vacant O site near the interface between SiO2 and relaxed Si0.5Ge0.5(001), 3.1 Å into the amorphous SiO2 from interface 1, at a site bonded to 2 Si / hybrid DFT (HSE06) (remark: one site in one model; this method missed its lab check) / isotropic 29Si hyperfine splitting constant of the atom bearing the most spin density, in the +1 charge state: -1220.9 MHz
H at an interstitial site near the interface of nitrided SiO2 on 4H-SiC(11-20), 1.4 Å into the amorphous SiO2 from interface 1, bonded to 1 N at charge +1, bonded to 1 Si at charge -1 / hybrid DFT (HSE06) (remark: one site in one model; the H stays a proton, with its electrons on the stack's own atoms; this method missed its lab check) / isotropic 29Si hyperfine splitting constant of the atom bearing the most spin density, in the 0 charge state: -955.0 MHz